Simulation summary

Within r2SCAN+rVV10, C6H10Cl4N4Sn [P-1] (remark: doubtful) is found to have an electron effective mass of 2.84 m0.
Within rVV10, Mo2Se8Zr [P-3m1] (remark: doubtful: the gap is so narrow that the bands may be inverted) is found to have an electron effective mass of 0.62 m0.
Within PET-OMat-S (machine-learned potential), P4Ta3 [Immm] is found to have a bulk modulus of 173 GPa.
Within MS0, TaN (tantalum nitride) [P6_3/mmc] (under 1.5 GPa pressure) is found to have a density of states within about 0.2 eV of the Fermi energy of 0.240 states/eV per atom and a mean magnitude of the group velocity on the Fermi surface of 5.045 10⁵ m/s.
Within r²SCAN, a 2D sheet of Cs2O (cesium oxide) is found to have an IP of 1.67 eV.
MnGe4S5 [I4] (spins ferromagnetic) was studied in optB88-vdW, where its calculated bandgap equals 0.37 eV.
Cr2N (dichromium nitride) [Pbcn] was studied in PET-OMat-S (machine-learned potential), where its bulk modulus equals 249 GPa. Experiment gives Cr2N (P-31m) a bulk modulus of 275 GPa.
FeIr2 [P-3m1] (spins up-up-down) was studied in AM05 (remark: doubtful), where its ΔE vs. the FM-start solution equals -13.75 meV per Fe atom.
Hg4SSeTe2 [Ama2] was studied in WC (remark: doubtful: it includes the strain energy of another functional's geometry), where its heat of formation equals -0.21 eV/atom.
GeHg3O4 [P1] ((100) plane strained biaxially by +0.75%) was studied in TASK, where its calculated min. direct gap equals 3.120 eV.
Ag2Cu3Pt2 [R3m] was studied in PET-OMAD-S (machine-learned potential), where its average volume per atom equals 14.0 A^3/atom.
Within r²SCAN, CuNiO6 [R-3] is found to have an average volume per atom of 8.8 A^3/atom.